| Crystal | System | Theory | Remark | Result |
|---|---|---|---|---|
| amorphous In-Ga-Zn oxide (In:Ga:Zn = 2:3:1) | O atom (of those within 4 Å) whose 1s level changes most at an O vacancy (charge +2) | r2SCAN with a full core hole | such values missed their lab check; a learned potential made the glass; some sites include a lasting rearrangement of the glass | mean O K-edge XAS centroid shift over 36 sites, relative to the same atom in the defect-free structure -0.16 eV; O K-edge absorption centroid shift relative to the same atom without the defect, minimum over 36 sites -1.11 eV; shift in the centre of gravity of the O K-edge absorption with respect to the same atom in the absence of the defect, maximum across 36 sites 0.30 eV; site-to-site variation in the centroid shift of the oxygen K-edge absorption spectrum (1σ, 36 sites) 0.29 eV; defect-induced shift of the O K-edge XANES centroid for the same atom (mean of the 8 sites with 2 In + 1 Ga coordination) -0.04 eV; mean O K-edge center-of-mass shift with respect to the defect-free structure at the same site, 5 sites bonded to 2 In, 1 Ga and 1 Zn -0.44 eV |
| In-Ga-Zn oxide (amorphous, 3:2:1 metal atomic ratio) | O atom (of those within 4 Å) whose 1s level changes most at an O vacancy (charge +2) | LAK with a full core hole on r2SCAN geometries | such values missed their lab check; a learned potential made the glass; some sites aren't minima in HSE06; some sites include a lasting rearrangement of the glass | site-matched ΔE_c of the O K edge relative to the pristine host, averaged over 3 sites bonded to 3 In -0.11 eV; defect-induced shift of the O K-edge XANES centroid for the same atom (mean of the 4 sites with 3 In + 1 Ga coordination) 0.14 eV; site-matched ΔE_c of the O K edge relative to the pristine host, averaged over 3 sites bonded to 4 In 0.06 eV; defect-induced shift of the O K-edge XANES centroid for the same atom (mean of the 3 sites with 1 In + 2 Ga coordination) -0.26 eV; mean O K-edge center-of-mass shift with respect to the defect-free structure at the same site, 5 sites bonded to 1 In, 1 Ga and 1 Zn -0.11 eV; mean O K-edge center-of-mass shift with respect to the defect-free structure at the same site, 3 sites bonded to 1 In, 1 Ga and 2 Zn -0.25 eV |
| In-Ga-Zn oxide (amorphous, 10:1:1 metal atomic ratio) | O atom (of those within 4 Å) whose 1s level changes most at an O vacancy (charge +2) | r2SCAN with half a core hole | such values missed their lab check; a learned potential made the glass; some sites aren't minima in HSE06; some sites include a lasting rearrangement of the glass | mean O K-edge XAS centroid shift over 33 sites, relative to the same atom in the defect-free structure -0.19 eV; O K-edge absorption centroid shift relative to the same atom without the defect, minimum over 33 sites -0.99 eV; shift in the centre of gravity of the O K-edge absorption with respect to the same atom in the absence of the defect, maximum across 33 sites 0.54 eV; site-to-site variation in the centroid shift of the oxygen K-edge absorption spectrum (1σ, 33 sites) 0.30 eV; mean O K-edge center-of-mass shift with respect to the defect-free structure at the same site, 3 sites bonded to 2 In, 1 Ga and 1 Zn -0.42 eV; site-matched ΔE_c of the O K edge relative to the pristine host, averaged over 6 sites bonded to 3 In -0.04 eV |